Calculated properties

[DFT (PBEsol)] Sn4P3S (space group Pm-3m, no. 221): shear modulus = 31 GPa, E-modulus = 83 GPa
[DFT (r2SCAN)] Sc3ZnO (space group Pm-3m, no. 221): r2SCAN electron-phonon resistivity at room temperature in the lowest-resistivity direction = 23.69 μΩ·cm, r2SCAN electrical resistivity anisotropy ratio (max/min) = 1, phonon-limited electrical resistivity at 77 K from the Ziman formula = 2.24 μΩ·cm, phonon-limited (1/ρ)(dρ/dT) at room temperature from r2SCAN = 0.41 % per K, Drude mean free time of electrons at room temperature from the r2SCAN functional = 22.6 fs, ħω_p (r²SCAN) = 3.02 eV
[rev-vdW-DF2] CaPbBr4 (space group P2_12_12, no. 18): formation enthalpy = -1.49 eV/atom
[PBEsol against the same mixture] Ho2CrO6 (space group C2/c, no. 15), compare: mixture: PBEsol energy relative to the mixture of competing phases = -1 meV/atom
[DFT (r2SCAN)] PbGaI5 (space group P4/n, no. 85): smallest principal value of the conduction-band effective mass tensor = 0.20 m_0, electron effective mass in the heaviest direction = 4.40 m_0, electron DOS mass = 2.50 m_0, vertical energy gap from the conduction band edge to the next band up = 0.22 eV, minimum energy separation to the next conduction band for states near the CBM = 0.00 eV, hole effective mass in the lightest direction = 0.24 m_0
[r2SCAN+rVV10 with independent particles and G0W0's gap, at long wavelengths] KReP2 (space group P6_3/mmc, no. 194): IPA birefringence Δn(0) in the static limit = 0.881, static refractive index in the independent-particle approximation = 3.51
[DFT (r2SCAN)] CsTl(NO3)2 (space group R3m): εs = 7.9
[Boltzmann equation in PET-MAD, on a structure that the potential relaxed and DFT didn't] Li2MgHfF8 (space group I-4, no. 82), temperature: 300: mean LTC at room temperature (phonon Boltzmann equation, machine-learned force field) = 2.03 W/mK, phonon thermal conductivity in the direction of highest conductivity at room temperature from Boltzmann transport calculations with an ML potential = 2.16 W/mK, lattice contribution to the thermal conductivity at room temperature, minimized over direction (Boltzmann equation, ML interatomic potential) = 1.78 W/mK, κL,max/κL,min at room temperature (MLIP, BTE) = 1.22, κL,avg (300 K, isotopically pure, BTE, MLIP) = 2.04 W/mK, mode-averaged relative phonon linewidth ⟨Γ/ω⟩ (MLFF + BTE, 300 K) = 6.1 %
[DFT (r2SCAN)] Sr2Pt2Al (space group Immm, no. 71): formation enthalpy = -0.94 eV/atom
[DFT (r2SCAN)] CoSb3 skutterudite: net spin moment = 0.00 μB/atom
[DFT (r2SCAN)] YRh4B4 (space group P4_2/nmc, no. 137): K0 = 243 GPa
[phonons alone in r2SCAN, at 300 K] potarite (PdHg) (space group P4/mmm, no. 123): electron λ_mfp (300 K, r2SCAN) = 30.4 nm
[r2SCAN+rVV10] SrCu2 (space group P6/mmm, no. 191): density ρ = 5.49 g cm⁻³, energy above the lowest-energy combination of other phases = 37 meV/atom, cohesive energy per atom = 3.41 eV/atom, density of states at the Fermi level = 0.37 per eV per atom
[DD-r2SCANH with spin-orbit coupling] Li4ZnTeO6 (space group C2, no. 5): bandgap difference (lowest direct − fundamental, DD-r2SCANH) = 0.17 eV
[DFT (r2SCAN)] LiScCoSn (space group F-43m, no. 216): net spin moment = 0.00 μB/atom
[DFT (r2SCAN)] LiZn4P3 (space group Cm, no. 8): atomic volume = 17.1 Å^3/atom
[DFT (PBEsol)] LiThCd2 (space group Fm-3m, no. 225): formation enthalpy = -0.08 eV/atom
[DFT (r2SCAN)] SrTa2O6 (space group P-31m): density ρ = 6.98 g cm⁻³, energy above the lowest-energy combination of other phases = 36 meV/atom, cohesive energy per atom = 7.12 eV/atom
[r2SCAN's bands with HSE06+D3's correction to the gap (with spin-orbit coupling)] CaMgAsI (space group P-3m1, no. 164), temperature: 300, carriers: holes, doping: 19: bandgap calculated with spin–orbit coupling (SOC) = 2.35 eV
[DFT (r2SCAN)] CuPaCl6 (space group R-3, no. 148): formation enthalpy = -1.74 eV/atom
[DFT (r2SCAN)] CaCd2N2 (space group P-3m1, no. 164): theoretical electronic band gap = 0.00 eV
[linear response in PBEsol] LaMgCu (space group P-62m): electron-phonon coupling constant λ = 0.74
[Boltzmann equation in PET-MAD, on a structure that the potential relaxed and DFT didn't] Na2SiTeO6 (space group P-31c, no. 163), temperature: 300: mean LTC at room temperature (phonon Boltzmann equation, machine-learned force field) = 8.07 W/mK, phonon thermal conductivity in the direction of highest conductivity at room temperature from Boltzmann transport calculations with an ML potential = 10.35 W/mK, lattice contribution to the thermal conductivity at room temperature, minimized over direction (Boltzmann equation, ML interatomic potential) = 3.52 W/mK, κL,max/κL,min at room temperature (MLIP, BTE) = 2.94, κL,avg (300 K, isotopically pure, BTE, MLIP) = 8.16 W/mK, mode-averaged relative phonon linewidth ⟨Γ/ω⟩ (MLFF + BTE, 300 K) = 1.3 %
[r2SCAN+rVV10] BaHgS2 (space group Pmc2_1, no. 26): εs = 14.6
[r2SCAN+rVV10] Li4Zn5Si3 (space group P-6m2): net spin moment = 0.00 μB/atom
[r2SCAN+rVV10] CsZnInCl4 (space group Pnma, no. 62): net spin moment = 0.00 μB/atom
[DFT (r2SCAN)] NaAu3Se2 (space group P-3m1, no. 164): electronic dielectric constant = 7.70, lowest Γ-point optical vibrational wavenumber = -35 1/cm, ω_max(Γ) with LO–TO splitting = 247 1/cm
[DFT (PBEsol)] anti-CdI2-type Ti2O: resistivity of a square wire of width 8 nm at room temperature = 25.0 μΩ·cm
[r2SCAN+rVV10] Li2MoAgB4 (space group P-6m2, no. 187): net spin moment = 0.00 μB/atom
[r2SCAN+rVV10] AgGaTeSe (space group Pna2_1, no. 33): net spin moment = 0.00 μB/atom
[hybrid DFT (HSE06)] orthorhombic TlI: theoretical smallest valence-to-conduction band separation at the same k-point = 2.74 eV; vs lab value: band gap = 2.79 eV
[G0W0 with spin-orbit coupling] LiPbBiF8 (space group I-4, no. 82): theoretical electronic band gap = 5.16 eV